DFT results

Crystal & Symmetry & Method & Remark & E_f [eV/atom] & observed \\
\hline
In5GaP6 & #21 & r2SCAN & - & -0.4 & - \\
Mg2Zn2HfSnO8 & C2/m & HSE06 & - & -2.4 & - \\
Zn2SeTe & #59 & PBEsol & - & -0.3 & - \\
Hf2CuC & #194 & SevenNet-l3i5 (machine-learned potential) & - & -0.5 & - \\
Zr2SnSe6 & #164 & r2SCAN+rVV10+SOC & - & -1.2 & - \\
MgScRh4 & #216 & PET-OMAD-S (machine-learned potential) & - & -0.5 & - \\
Au3Ag4 & #71 & LDA & doubtful: it includes the strain energy of another functional's geometry & 0.0 & - \\
zirconium disulfide & #227 & HSE06 & - & -1.7 & ZrS2 (hexagonal, P-3m1): formation enthalpy = -577.4 kJ/mol (298 K) \\
Mg2BiAsO6 & Cmcm & MACE-MPA-0 (machine-learned potential) & - & -2.1 & - \\
KNaLi2Be4SbP3 & #8 & PBEsol & - & -0.4 & - \\
Cs2Al2Se3S & #6 & r2SCAN+D4 & doubtful: it includes the strain energy of another functional's geometry & -1.4 & - \\
SiSn & P3m1 & LDA & - & 0.2 & - \\